Computed values

r2SCAN gives PbGa2O4 [Ama2] (remark: without LO-TO splitting) an ω_max(Γ) of 783 cm⁻¹. HSE06 + SOC gives holes in the valence band of Mg2ZrO4 (magnesium zirconium oxide) [No. 12] a maximum power factor per unit relaxation time (PF/τ) for Seebeck magnitudes ≥ 100 μV/K at 300 K of 10 ×10¹⁰ W/(m K² s). HSE06 + SOC predicts that negative charge carriers (e⁻) in MgGeF6 [No. 225] has a peak thermoelectric power factor per relaxation time at 300 K of 3.2 ×10¹⁰ W/(m K² s), a peak thermoelectric power factor per relaxation time at 600 K of 8.8 ×10¹⁰ W/(m K² s) and a peak thermoelectric power factor per relaxation time at 900 K of 16 ×10¹⁰ W/(m K² s). r2SCAN gives CaPd(BO3)2 [No. 148] a root-mean-square displacement of Ca along one axis at 298 K of 0.079 angstrom, a root-mean-square displacement of Pd along one axis at 298 K of 0.056 angstrom, a root-mean-square displacement of B along one axis at 298 K of 0.071 angstrom and a root-mean-square displacement of O along one axis at 298 K of 0.081 angstrom.